Calculated properties

We ran DFT (r2SCAN) on Hf3Co in contact with HfO2 (remark: a learned potential made the glass; this method failed a lab check: effective work function on HfO₂) and found that its effective work function is 3.50 eV.

We ran r2SCAN+rVV10 with HSE06 band edges on I4/mmm HfH2(101) on Cmcm Ca3VN3(010) (remark: this method failed a lab check: a barrier's change between two metals on one substrate) and found that its electron barrier is 0.383 eV and its hole barrier is 1.52 eV.